formula & symmetry & functional & heat of formation [eV per atom] & measured \\
\hline
tetragonal FeCo4Al3 & P4/mmm & DFT (r2SCAN) & -0.45 & - \\
aluminogermanate sodalite Na4Al3Ge3O12Cl & - & DFT (r2SCAN) & -2.42 & - \\
rhombohedral GaTiV2O6 & R3 & r²SCAN+U & -2.59 & - \\
lambda-MnO2 & - & r²SCAN+U & -1.77 & MnO2 (phase not stated): formation enthalpy -520.1 kJ/mol, or -1.797 eV/atom (298 K) \\
orthorhombic Cs2MnPo2 & Ibam & r²SCAN+rVV10 & -0.92 & - \\
cubic Ba8In3 & Pm-3m & DFT (r2SCAN) & -0.29 & - \\
C4H3N3O & Pna21 & r²SCAN+rVV10 & -0.15 & - \\
orthorhombic Y3Mg2RuIr2Zn & Amm2 & DFT (r2SCAN) & -0.56 & - \\
EuO2 & C2/m & DFT (r2SCAN) & -2.65 & - \\
rhombohedral Sc4IrPd2Sn & R-3m & DFT (r2SCAN) & -0.91 & - \\
Cr2GeO4F2 & Pnma & r²SCAN+U & -2.46 & - \\
C20H18CoN6O10 & P-1 & r²SCAN+rVV10 & -0.44 & - \\
MgAgZn2 & P4mm & DFT (r2SCAN) & -0.07 & - \\
tetragonal La2CrRh3As4 & P-4m2 & DFT (r2SCAN) & -1.01 & - \\
triclinic RuW2Se4 & P-1 & DFT (r2SCAN) & -0.55 & - \\
orthorhombic Cs2BeHfS4 & Fddd & r²SCAN+rVV10 & -1.56 & - \\